Calculated properties

Q: What does DD-r2SCAN give for the W_Hf–Vac_O center in monoclinic HfO2 (on an O site with 3 Hf neighbours (mean bond length 2.08 Å), total moment 2 μB at q = +2 and 1 μB at q = +1, metastable geometry at q = +2 and +1) (remark: such values missed their lab check)?
A: The relaxation energy in charge state +2, from the equilibrium geometry of charge state +1 is 0.96 eV, the Huang–Rhys factor S for relaxation in charge state +2 from the geometry of charge state +1 is 34, the effective phonon energy at charge +2, +2/+1 configuration coordinate is 22 meV, the relaxation energy in charge state +1, from the equilibrium geometry of charge state +2 is 1.01 eV, the Huang–Rhys factor S for relaxation in charge state +1 from the geometry of charge state +2 is 35 and the effective phonon energy at charge +1, +2/+1 configuration coordinate is 23 meV.